Calculated properties

Q: What does DFT (PBEsol) give for rhombohedral HfTa4C5 (R-3m) (+0.5% (0001) biaxial strain)?
A: The cell volume per atom is 11.2 A^3/atom.